DFT results

Calculations on rubidium iridium osmium oxide (RbIrOsO6) (Imma) with r2SCAN yield an atomic volume of 14.3 A^3/atom.